First-principles data

## Zn$_3$Mg$_5$O$_8$ [P2/m], Mg-site Ag (site 3 of 3), sublattice concentration 1/10
r2SCAN+rVV10 results
theoretical widest DOS gap near the Fermi level E$_F$: 1.564 eV
theoretical E$_{gap}$ (HOMO-LUMO): 0.093 eV

## Ga$_4$Se$_3$S [C2/m], neutral vacancy on the Se sublattice (site 2 of 3), calculated in a cell of 32 atoms
rVV10 results
theoretical widest DOS gap near the Fermi level E$_F$: 0.254 eV
theoretical E$_{gap}$ (HOMO-LUMO): 0.254 eV

## Hg$_2$CdMgTe$_4$ [I$\bar{4}$2m]
HSE06 results
theoretical widest DOS gap near the Fermi level E$_F$: 1.065 eV
theoretical E$_{gap}$ (HOMO-LUMO): 1.065 eV

## Zn$_3$Hg$_2$Cd$_2$Te$_7$ [Cm], neutral vacancy on the Te sublattice (site 5 of 7), calculated in a cell of 42 atoms
optB88-vdW results
theoretical widest DOS gap near the Fermi level E$_F$: 0.392 eV
theoretical E$_{gap}$ (HOMO-LUMO): 0.392 eV

## Ga6AlN7 [Cm], neutral Ga-on-N antisite (site 2 of 7), 28-atom cell
HSE06 results
remark: doubtful: the moment doesn't fit the electron count, so bands are partly filled on this k-mesh
theoretical widest DOS gap near the Fermi level E$_F$: 1.363 eV
theoretical E$_{gap}$ (HOMO-LUMO): 0.000 eV
cell spin magnetic moment: 1 μB
highest spin moment of any atom: 0.167 μB

## US2O9 [P-1]
HSE06 results
theoretical widest DOS gap near the Fermi level E$_F$: 4.690 eV
theoretical E$_{gap}$ (HOMO-LUMO): 4.690 eV

## Ni$_4$CaO$_8$ [R$\bar{3}$m], O-site P (site 2 of 2), doped with 3.12% phosphorus
HSE06 results
remark: doubtful
theoretical widest DOS gap near the Fermi level E$_F$: 1.430 eV
theoretical E$_{gap}$ (HOMO-LUMO): 1.430 eV

## åkermanite-type CoBa$_2$Ge$_2$O$_7$, neutral H in an interstitial position, calculated in a cell of 24 atoms
PBEsol results
theoretical widest DOS gap near the Fermi level E$_F$: 0.477 eV
theoretical E$_{gap}$ (HOMO-LUMO): 0.477 eV

## ZnMg$_5$O$_6$ [P4/mmm], neutral Zn antisite on the Mg site (site 3 of 3), calculated in a cell of 48 atoms
LDA results
theoretical widest DOS gap near the Fermi level E$_F$: 2.710 eV
theoretical E$_{gap}$ (HOMO-LUMO): 2.710 eV

## Zn$_3$HgS$_4$ [R3m], neutral vacancy on the S sublattice (site 4 of 8), calculated in a cell of 48 atoms
B3LYP results
theoretical widest DOS gap near the Fermi level E$_F$: 1.667 eV
theoretical E$_{gap}$ (HOMO-LUMO): 1.667 eV

## zirconium trisulfide (ZrS$_3$), S-site Cl (3-fold site) in a sheet, doped with 4.17% chlorine
HSE06 results
remark: doubtful: a missing or small moment may come from starting with too little spin, or none
theoretical widest DOS gap near the Fermi level E$_F$: 0.848 eV
theoretical E$_{gap}$ (HOMO-LUMO): 0.000 eV
cell spin magnetic moment: 0.000 μB
highest spin moment of any atom: 0.000 μB

## SnGeSeTe [P3m1]
HSE06 results
theoretical widest DOS gap near the Fermi level E$_F$: 0.557 eV
theoretical E$_{gap}$ (HOMO-LUMO): 0.557 eV

## trirutile WNbLiO$_6$, neutral W antisite on the Li site, calculated in a cell of 36 atoms
mBJ results
theoretical widest DOS gap near the Fermi level E$_F$: 1.745 eV
theoretical E$_{gap}$ (HOMO-LUMO): 0.000 eV

## Mg2Zn2STe3 [Pm], neutral Mg vacancy (next to 4 Te), 32-atom cell
DD-PBE0 results
theoretical widest DOS gap near the Fermi level E$_F$: 1.416 eV
cell spin magnetic moment: 1.996 μB
highest spin moment of any atom: 0.291 μB

## CaOBr [C2/m]
M06-SX results
theoretical widest DOS gap near the Fermi level E$_F$: 5.035 eV
theoretical E$_{gap}$ (HOMO-LUMO): 5.035 eV

## IrAsTe [Pmn2$_1$], neutral Ir antisite on the Te site, calculated in a cell of 24 atoms
M08-HX results
remark: doubtful: the run may have ended in a false, metastable or unconverged electronic or spin state
theoretical widest DOS gap near the Fermi level E$_F$: 1.642 eV
theoretical E$_{gap}$ (HOMO-LUMO): 0.000 eV
cell spin magnetic moment: 0.250 μB
highest spin moment of any atom: 0.188 μB